Computed values

Compound  Symmetry  Functional  Remark  Result
RaMg2SeS2  Immm  r²SCAN  -  direction-averaged hole mass m_h (harmonic mean) 0.471 m_e
BaCa2Br6  P-31m  LDA  -  direction-averaged hole mass m_h (harmonic mean) 1.237 m_e
Cs5CuSbAs  R3m  PBEsol  -  direction-averaged hole mass m_h (harmonic mean) 0.751 m_e; Voigt–Reuss–Hill shear modulus 5.33 GPa; polycrystalline Young's modulus (Hill) 14.36 GPa; maximum zone-centre phonon frequency ω_max of the modelled cell 262.2 cm⁻¹; formation energy referenced to the R-3m phases of Cs5CuSb2 and Cs5CuAs2 0.198 meV/atom; ν_H 0.346
CsRbSc2O4  P-6m2, no. 187  r²SCAN  -  direction-averaged hole mass m_h (harmonic mean) 1.462 m_e
CsRbTe  P4/nmm, no. 129  PBEsol  doubtful  direction-averaged hole mass m_h (harmonic mean) 2.361 m_e
NaAgCaPbCl6  R3, no. 146  PBEsol  doubtful  direction-averaged hole mass m_h (harmonic mean) 6.051 m_e
Al6SbAs5  Cm  r²SCAN+rVV10  doubtful: the gap is so narrow that the bands may be inverted  direction-averaged hole mass m_h (harmonic mean) 0.210 m_e
CsInC2S6  R-3, no. 148  TASK  -  direction-averaged hole mass m_h (harmonic mean) 1.555 m_e
Hf2TiS3Se3  P3m1, no. 156  rVV10  doubtful: the gap is so narrow that the bands may be inverted  direction-averaged hole mass m_h (harmonic mean) 0.172 m_e
MgZnCdBeSe4  I-4, no. 82  TASK  -  direction-averaged hole mass m_h (harmonic mean) 0.625 m_e
Cd3BeS2Se2  R3m, no. 160  r²SCAN  -  direction-averaged hole mass m_h (harmonic mean) 0.397 m_e
AsSBr  P6_3mc, no. 186  r²SCAN+D3(BJ)  -  direction-averaged hole mass m_h (harmonic mean) 0.971 m_e